DFT results

monoclinic Be2MgTeO6 (space group C2/c) by r²SCAN -> average electron effective mass 0.53 mₑ
monoclinic OsCd2Na3O6 (space group C2/m) by r²SCAN -> average electron effective mass 2.10 mₑ
hexagonal LuRbTe2 (space group P63/mmc) by r2SCAN+rVV10 -> average electron effective mass 0.47 mₑ
Li8Nb2O9 (space group P-1) by r²SCAN -> average electron effective mass 1.70 mₑ
triclinic U2I6Br (space group P1) by r2SCAN+U -> average electron effective mass 3.70 mₑ
CsF3 (space group R-3m) by r²SCAN -> average electron effective mass 2.80 mₑ
Ba2NiTcO6 (space group R-3m) by r2SCAN+U -> average electron effective mass 7.10 mₑ
Rb3Mg2PuCl9 (space group P-3m1) by r2SCAN+rVV10 -> average electron effective mass 0.38 mₑ